{"compound": "hydrogenated amorphous silicon, with 10% H (modelled as H12Si108)", "system": "reaction Si-H + CH3OH → Si-OCH3 + H2 of one molecule with one Si-H bond, at one 1.5 Å bond picked for a low transition state, with the attacked Si bonded to H at 1.50, Si at 2.32, Si at 2.36 and Si at 2.37 Å, and the leaving H to 1 Si", "method": "r²SCAN+rVV10", "remark": "a learned potential made the glass; other bonds change too; some cells of the glass have a lower form", "ΔE_ZPE (free gas + empty glass → pre-reactive complex) [eV]": 0.07}
{"compound": "Si-rich hydrogenated amorphous silicon nitride (a-SiN:H, 13 at.% H, Si₅₂N₅₆H₁₆ supercell)", "system": "reaction Si-H + HBr → Si-Br + H2 of one molecule with one Si-H bond, at one 1.5 Å bond picked for a low transition state and for a low product, with the attacked Si bonded to 1 H, 2 N and 1 Si, and the leaving H to 1 Si", "method": "r²SCAN+rVV10", "remark": "the glass is a bond-switching model", "ΔE_ZPE (free gas + empty glass → pre-reactive complex) [eV]": 0.03, "ΔE_ZPE at the TS (vs. free gas + empty glass) [eV]": 0.01, "ΔZPE of reaction (free gas + empty glass → reacted glass + gas-phase by-product) [eV]": -0.09}